DFT results

According to r²SCAN0, Ru_{Si} in tetragonal silicon disulfide (I-42d) (sublattice concentration 1/8) has a theoretical electronic gap between occupied and empty levels of 2.448 eV.
At the HSE06 level, a neutral Li interstitial in PbGe2Br6 (R-3m) (36-atom cell) shows a theoretical electronic gap between occupied and empty levels of 0.000 eV.
At the r2SCAN level, Ga7HgP4As4 (P1) (dopants on nearby sites) shows a theoretical electronic gap between occupied and empty levels of 0.000 eV.
According to LDA, Ag_{Cd} in monoclinic H2CdO2 (sublattice concentration 1/6) has a theoretical electronic gap between occupied and empty levels of 0.461 eV.